DFT results

monoclinic MnFeS2O8 (C2/m, #12) | GGA-PBEsol (remark: doubtful: it includes the strain energy of another functional's geometry) | E_f -1.35 eV per atom
cubic SrPt3O4 (Pm-3n, #223) | PBE+rVV10L (remark: doubtful: it includes the strain energy of another functional's geometry) | E_f -1.11 eV per atom